DFT results

Task: estimate the r²SCAN+D4 result for I-AuBr (+3% biaxial strain parallel to (001)).
Answer: computed E_gap 2.05 eV

Task: estimate the PET-OMat-S (machine-learned potential) result for SnSi11 (P-4m2) (+2% biaxial strain in the (001) plane).
Answer: lowest zone-center optical phonon frequency (negative if imaginary) 69.07 cm-1

Q: What does PET-MAD-S 1.6 (machine-learned potential) give for Al3 Ga1 In1 P5 (Imm2)?
A: The formation enthalpy is -0.61 eV/atom.

Task: estimate the rSCAN result for Cu3Au-type AuAg3.
Answer: mean Fermi speed 11.12 10⁵ m/s

Task: estimate the r2SCAN result for Ge1 O6 Si2 (C222) (under uniaxial strain of +1% in the [001] direction, other dimensions fixed) (remark: doubtful).
Answer: mh* (harmonic average over directions) 2.884 m₀

Task: estimate the PBEsol result for Co1 Fe1 Pt1 (P3m1) (in the FeCoNi lattice).
Answer: c-axis unscreened plasma energy 5.440 eV, direction-averaged resistivity scaling figure of merit (ρ0λ) 4.793 10⁻¹⁶ Ω m², product of resistivity and electron mean free path in the ab plane 4.096 10⁻¹⁶ Ω m² and ρ0 × λ (∥ c) 7.261 10⁻¹⁶ Ω m²

Task: estimate the PBEsol result for ordered Ge0.625Si0.375 (Cm) (under uniaxial strain of +4.5% in the [100] direction, other dimensions fixed) (remark: doubtful).
Answer: strain energy per atom 21.07 meV/atom

Task: estimate the PBEsol result for a two-dimensional crystal of In1 S1.
Answer: average two-dimensional elastic modulus E2D 57.77 N/m

Task: estimate the PBEsol+SOC result for WP2 (C2/m).
Answer: mean density of states in a window of roughly ±0.2 eV centred on EF 0.279 states/eV per atom

Q: What does PBEsol give for Mo1 O6 Pb1 Sn1 (P312) (remark: without LO-TO splitting)?
A: The top zone-centre optical mode is 718 cm-1.

Q: What does PBEsol give for Ge1 Si3 Ta1 W1 (P4mm)?
A: The mean atomic volume is 14.3 Å³/atom.

Q: What does rigid-ion Morse (force field) give for Ba2 O6 Ti1 Zr1 (Amm2) (+1.5% biaxial strain parallel to (001)) (remark: doubtful)?
A: The strain energy per atom is 6.267 meV/atom and the average in-plane stress (σxx + σyy)/2 (tensile > 0) is 4.736 GPa.

Q: What does PET-MAD-S 1.6+D3(BJ) (machine-learned potential) give for S4 Se2 Sn3 (P-3m1) (P-3m1 ordered phase, 33% dissimilar pairs)?
A: The ΔE relative to the P-3m1 ordered structure (17% unlike pairs) is 2.459 meV/atom.

Q: What does LDA give for C3 Ta2 V1 (Immm) (-1.5% biaxial strain parallel to (100)) (remark: doubtful)?
A: The strain energy per atom is 11.11 meV/atom.

Q: What does GFN1-xTB (tight binding) give for ordered In0.5Ga1.5O3 (R3)?
A: The mean atomic volume is 11.1 Å³/atom.

Q: What does PBE give for Sc2TaNbO8 (C2) (on the lattice of Y2TaNbO8)?
A: The effective mass of electrons is 1.77 m₀.

Q: What does PBE+D2 give for In2PI (P-6m2) (at 1 GPa) (remark: doubtful)?
A: The mh* (harmonic average over directions) is 0.726 m₀.

Task: estimate the PBE result for ordered Sc0.8Al0.2N (R-3m).
Answer: computed E_gap 0.15 eV

Task: estimate the SCAN result for C1 Nb1 V1 (P2/m).
Answer: mean density of states in a window of roughly ±0.2 eV centred on EF 0.370 states/eV per atom

Q: What does PBEsol give for Mo2 Pd1 Pt3 (Pmm2) (+2% biaxial strain parallel to (001))?
A: The longest Pt bond length in the first coordination shell is 2.824 Å and the strain along the (001) plane normal is -1.215 %.

Q: What does r2SCAN give for Ge3 S1 Se3 Sn1 (R3m) (remark: doubtful: it includes the strain energy of another functional's geometry)?
A: The formation enthalpy is -0.21 eV/atom.

Task: estimate the PBEsol result for Fe1 I1 P1 (Pmn21).
Answer: effective mass of electrons 1.51 m₀

Q: What does PBE give for ordered Ga0.5Al0.5N (Pmn21) ([100] axis strained uniaxially by +1.2%)?
A: The longest Al bond length in the first coordination shell is 1.922 Å and the ⟨ε⊥⟩ is -0.284 %.

Task: estimate the SevenNet-l3i5 (machine-learned potential) result for Ba1 Bi1 Br1 Se2 (I4mm) (remark: doubtful: it relaxed to a cell whose proportions differ from the given one's by over 8%; without LO-TO splitting).
Answer: top zone-centre optical mode 153 cm-1